Calculated properties

LuAsTe (P4/nmm) by r2SCAN meta-GGA -> modulus of elasticity in shear 33 GPa, modulus of elasticity 84 GPa
TlLaThS4 (I212121) by r2SCAN+rVV10 -> modulus of elasticity in shear 28.7 GPa, modulus of elasticity 76.2 GPa
Nb4B3C2 (Cmcm) by GGA-PBE -> modulus of elasticity in shear 198.9 GPa, modulus of elasticity 484 GPa
Mo$_3$C (R$\bar{3}$c) by r2SCAN meta-GGA -> modulus of elasticity in shear 54 GPa, modulus of elasticity 153 GPa
AlKSiO$_4$ (R$\bar{3}$m) by r2SCAN+rVV10 -> modulus of elasticity in shear 35 GPa, modulus of elasticity 90 GPa
ordered W$_{0.25}$Mo$_{0.75}$Si$_2$ (C222) by r2SCAN meta-GGA -> modulus of elasticity in shear 184 GPa, modulus of elasticity 434 GPa
yttrium monotelluride (P6$_3$/mmc) by r2SCAN meta-GGA -> modulus of elasticity in shear 32 GPa, modulus of elasticity 82 GPa
FeReCeB$_6$ (Imm2) by r2SCAN meta-GGA -> modulus of elasticity in shear 179 GPa, modulus of elasticity 437 GPa
Al$_2$LiSbO$_6$ (R3) by r2SCAN meta-GGA -> modulus of elasticity in shear 102 GPa, modulus of elasticity 257 GPa
GdMoN2S (Cmcm) by GGA-PBE -> modulus of elasticity in shear 79 GPa, modulus of elasticity 194 GPa
AlMn$_3$TlO$_8$ (R3m) by r2SCAN+rVV10 -> modulus of elasticity in shear 34 GPa, modulus of elasticity 87 GPa
SnYLi (P6$_3$/mmc) by r2SCAN meta-GGA -> modulus of elasticity in shear 40 GPa, modulus of elasticity 96 GPa
Mo$_4$LaCN$_4$ (P4/mmm), ISPIN = 1 by r2SCAN meta-GGA -> modulus of elasticity in shear 160 GPa, modulus of elasticity 391 GPa
Mo$_2$NbN$_2$ (P6$_3$/mmc), ISPIN = 1 by r2SCAN meta-GGA -> modulus of elasticity in shear 145 GPa, modulus of elasticity 378 GPa
SrI2 (Pnma) by r2SCAN meta-GGA -> modulus of elasticity in shear 8 GPa, modulus of elasticity 21 GPa
Mo$_2$TiC$_2$ (Pbcn) by r2SCAN meta-GGA -> modulus of elasticity in shear 151 GPa, modulus of elasticity 380 GPa